{"formula": "Na₆Nb₅MoOF₃₅", "sg": "P1", "xc": "G0W0@r2SCAN", "calculated band gap by G0W0 [eV]": 7.85}
{"formula": "monoclinic yttrium oxytungstate", "xc": "r2SCAN meta-GGA", "net magnetic moment [μB per atom]": 0.0}